Computed values

- Mo (Im-3m), (6 5 -1) surface, unreconstructed, vicinal to (110): RPBE on rescaled PBEsol geometries (remark: not checked against measurements) work function 4.24 eV
- RuAl (210) (Pm-3m), unreconstructed stepped surface with (110) terraces, edge termination favoured by PBEsol at midpoint chemical potentials, minimum coordination number 8 (on Al), Al-enriched by 0.5 atoms per period vs. bulk and terraces: r²SCAN+rVV10 on rescaled PBEsol geometries (remark: not checked against measurements) work function 4.38 eV
- CuAl (001) (C2/m), outer planes as cut: Cu/Cu/Al/Al at depths of 0.0/0.1/1.3/1.5 Å, axes: 12.1 × 4.1 × 6.9 Å: rev-vdW-DF2 (remark: not checked against measurements) work function 4.63 eV
- NiAl (Pm-3m), (4 3 -1) surface plane, stepped surface with (110) terraces, unreconstructed: r²SCAN+rVV10 on rescaled PBEsol geometries (remark: not checked against measurements) work function 4.74 eV
- Co(0001) with Ag in a quarter of its top layer: RPBE (remark: the added element's arrangement is assumed) work function 4.64 eV
- W (Im-3m), (6 5 -1) surface plane, stepped surface with (110) terraces, unreconstructed: r²SCAN+rVV10 on rescaled PBEsol geometries (remark: not checked against measurements) work function 4.80 eV
- VSi₂ (11-20) (P6₂22), outer planes as cut: V2Si2/Si2/VSi2/V2Si4 at depths of 0.0/0.1/1.2/2.3 Å: rev-vdW-DF2 (remark: not checked against measurements) work function 4.46 eV; vs measured: VSi2 (P6222): work function 3.2 eV (298 K)
- Ru(0001) with a top layer of composition Ru0.75Ag0.25: DFT (PBEsol) (remark: the added element's arrangement is assumed) work function 5.09 eV